Sr2Cu2GeSi (P4mm)
functional: LDA
average DOS within approximately ±0.4 eV of the Fermi level: 0.508 states/eV per atom

CaAgZnSi2 (I-4m2)
functional: HSE06
average DOS within approximately ±0.4 eV of the Fermi level: 0.161 states/eV per atom

Mn3FeNi12 (Cmmm)
functional: LDA
average DOS within approximately ±0.4 eV of the Fermi level: 0.987 states/eV per atom
spin polarisation in the vicinity of the Fermi level: -10.10 %
highest spin moment of any atom: 3.452 μB

TaNbRu4Co2 (P4/mmm), neutral antisite tantalum on the niobium sublattice, 32-atom supercell
functional: HSE06
average DOS within approximately ±0.4 eV of the Fermi level: 0.724 states/eV per atom

NbW3Se5Te3 (P3m1), P substituting for Se (site 3 of 5), 1 in 15
functional: r2SCAN+rVV10
average DOS within approximately ±0.4 eV of the Fermi level: 0.353 states/eV per atom

PdNiGe2 (P2_1/m), gallium-for-germanium substitution (8-fold site), Ga doping level: 25%
functional: OFR2
average DOS within approximately ±0.4 eV of the Fermi level: 0.302 states/eV per atom

MoWPd4 (Pmmn)
functional: mBEEF
average DOS within approximately ±0.4 eV of the Fermi level: 0.586 states/eV per atom

Pd8SnAs2 (P-1)
functional: HSE06
average DOS within approximately ±0.4 eV of the Fermi level: 0.286 states/eV per atom

LaYPdCu (F-43m), silver-for-copper substitution, site fraction 1/8
functional: r2SCAN+rVV10
average DOS within approximately ±0.4 eV of the Fermi level: 0.693 states/eV per atom

Ni3InSn2 (P6/mmm), neutral tin monovacancy, 36-atom supercell
functional: r2SCAN
average DOS within approximately ±0.4 eV of the Fermi level: 0.448 states/eV per atom

Ag2CoIrTe4 (P2/m)
functional: MS0
average DOS within approximately ±0.4 eV of the Fermi level: 0.199 states/eV per atom

hP12-WB2 (P6_3/mmc), bismuth-for-tungsten substitution, Bi doping level: 25%
functional: MS1
average DOS within approximately ±0.4 eV of the Fermi level: 0.233 states/eV per atom